Calculated properties

[DFT-r2SCAN] Pd₃Cu₂Au₇ (Fmmm): 400–700 nm absorption cross section per volume of a sphere in water in the small-particle limit = 22 μm²/μm³, 700–1350 nm absorption cross section per volume of a sphere in water in the small-particle limit = 5.5 μm²/μm³